{"formula": "Br2ClMg6P3", "sg": "R32, rhombohedral", "xc": "GLLB-SC", "hole mass (harmonic mean over directions) [m_e]": 0.788}